Computed values

LAK on r²SCAN geometries run on amorphous gallium-zinc oxide (1:2 Ga:Zn), O atom (neighbours Ga at 1.85 Å (which has 4 O), Ga at 1.91 Å (3 O), Zn at 1.94 Å (4 O); 3.21 Å from the defect) at an O vacancy (charge 0; the missing O was bonded to 3 Ga; nearest metals Ga at 1.4 Å, Ga at 1.7 Å, Ga at 2.4 Å, Zn at 3.4 Å and Zn at 3.7 Å) (remark: such values missed their lab check; a learned potential made the glass; includes a lasting rearrangement of the glass) finished: ¹⁷O QCC (C_Q) = 5.31 MHz, asymmetry parameter of the nuclear quadrupole interaction = 0.62
a collision-limit estimate on CCSD(T)//PBE0-D3(BJ) run on gas-phase reaction VCl3(NMe2) → VCl3 + NMe2 (remark: not checked against measurements; the program warned about an electronic state) finished: log10 of the upper limit to the high-pressure-limit rate constant (s⁻¹) at 200 °C = -12.8, log10 of the upper limit to the high-pressure-limit rate constant (s⁻¹) at 300 °C = -7.2, log10 of the upper limit to the high-pressure-limit rate constant (s⁻¹) at 400 °C = -3.3